Sr2IrPt3Al4 (space group P-4m2, tetragonal), neutral Sr vacancy defect (Vac_Sr), supercell size: 30 atoms, reference: pure elements
functional: PET-OMAD-S (machine-learned potential)
ΔEf: 3.16 eV

AgCuIn2S4 (space group I-42m, tetragonal), (100)-oriented surface, film thickness 8.5 Å
functional: GGA-PBEsol
ionization potential: 5.80 eV

YAu2Ga2 (space group P4/nmm, tetragonal), (100)-oriented surface, film thickness 4.3 Å
functional: HISS
remark: doubtful: it includes the strain energy of another functional's geometry
surface formation energy: 1.10 J/m2

Sr2CaPd3Sb4 (space group P-4m2)
functional: r²SCAN
density of states within about 0.4 eV of the Fermi energy: 0.409 states/eV per atom

K4Pd2H6BrCl (space group Imm2, orthorhombic)
functional: GGA-PBEsol
volume: 18.2 Å³ per atom

Pd5Au2Sb (space group I4/mmm, tetragonal)
functional: PET-OMat-S (machine-learned potential)
single-crystal elastic constant C44: 61.22 GPa
νH: 0.392
longitudinal sound speed in the polycrystalline material: 3.832 km/s
transverse elastic wave velocity in the polycrystal: 1.617 km/s
elastic-constant Debye temperature TD: 213.6 K

YCu4Zn2 (space group I4/mmm, tetragonal), neutral Y on the Cu site (Y_Cu), supercell size: 28 atoms, reference: pure elements
functional: PET-OMAD-S (machine-learned potential)
ΔEf: 1.52 eV

TbIr2Ge2, (100) film, thickness ≈ 8 Å, Pt substituted for the outermost Ir
functional: GGA-PBEsol
average nearest-neighbor distance: 2.548 angstrom
separation of the outermost nuclei along the surface normal: 6.717 angstrom
first-neighbor distance from a substitutional site to the film's host atoms: 2.510 angstrom